Within HSE, WC [Cmcm, no. 63] is found to have a ΔH_f of 0.41 eV/atom. When WC (α, P-6m2) is measured, the formation enthalpy is -9.67 kcal/mol (298.15 K).
Within PET-OMat-S (machine-learned potential), Ni8Ga [I4/mmm, no. 139] is found to have a ΔH_f of -0.11 eV/atom.
PtPd2Ga [P4/mmm, no. 123] was studied in r2SCAN-L, where its ΔH_f equals -0.42 eV/atom.
Within r²SCAN, chalcopyrite CuGaS2 is found to have a ΔH_f of -0.73 eV/atom.
Within RPA@r2SCAN, SrO2 [P42/mnm, no. 136] is found to have a ΔH_f of -2.07 eV/atom. In experiments on SrO2 (I4/mmm), the formation enthalpy is -154 kcal/mol (298 K).
Ta2MoAlN2 [P4/nmm, no. 129] was studied in PET-MAD-S 1.6 (machine-learned potential), where its ΔH_f equals -0.78 eV/atom.
Within TM, Rb2GaAlO4 [I-4] is found to have a ΔH_f of -2.25 eV/atom.
Within optB86b-vdW, Ga2AlAsTe3 [Cm, no. 8] (remark: doubtful: it includes the strain energy of another functional's geometry) is found to have a ΔH_f of -0.32 eV/atom.